When Pbcn HfO₂ (clamped to the polar phase's (001) plane at -2% biaxial strain, in its own lowest orientation) is calculated with HSE06 on r2SCAN+rVV10 geometries (remark: not checked against measurements), the total energy relative to the ferroelectric orthorhombic (Pca2_1) film is -47.5 meV per formula unit.
When vacancy-compensated Gd-doped Hf₀.₅Zr₀.₅O₂ in the antipolar Pbca structure, 6.25% Gd on cation sites, 1.56% V_O on O sites (clamped to the polar phase's (001) plane at -2% biaxial strain, in its own lowest orientation, one quasi-random Hf15Zr15Gd2O63 cell) is calculated with HSE06 on r2SCAN+rVV10 geometries (remark: not checked against measurements), the total energy relative to the ferroelectric orthorhombic (Pca2_1) film is -39.8 meV per formula unit.
We ran HSE06 on r2SCAN+rVV10 geometries on polar orthorhombic (Pca21) ZrO₂ with Gd on 6.25% of the cation sites and compensating vacancies on 1.56% of the O sites (clamped to the polar phase's (001) plane at 0% biaxial strain, in its own lowest orientation, one quasi-random Zr30Gd2O63 cell) (remark: not checked against measurements) and found that its total energy relative to the ferroelectric orthorhombic (Pca2_1) film is 0.0 meV per formula unit.